First-principles data

ordered In0.25Al0.75P (P-43m), Ag_Al defect, an ordered alloy by r2SCAN meta-GGA => Ag–P nearest-neighbour bond length for charge +1 2.45 Å, off-center distance of the Ag dopant, charge state +1 0.09 Å, Ag–P nearest-neighbour bond length for charge -1 2.47 Å, off-center distance of the Ag dopant, charge state -1 0.01 Å, Ag–P nearest-neighbour bond length for charge -2 2.48 Å, off-center distance of the Ag dopant, charge state -2 0.01 Å